Calculated properties

| Formula | System | Method | Remark | Energy of reaction (final minus initial state) [eV] |
|---|---|---|---|---|
| intact Si–N bond near the interface between Si3N4 and Si(001) | 1.7 Å into the amorphous Si3N4 from interface 2, total charge 0, reaction: among the atoms of Si-N + H2, a step that breaks H-H and forms Si-H and N-H | r2SCAN meta-GGA | one path at one site in one model; not checked against measurements | 1.29 |
| a Si dangling bond (backed by two C and one O) near the interface of SiO2 on 3C-SiC(001) | 0.8 Å into the 3C-SiC from interface 1, total charge +1, reaction: Si-H + H on an anion → bare Si + H2 | HISS | one path at one site in one model; the same calculation in HSE06 missed its lab check | 0.38 |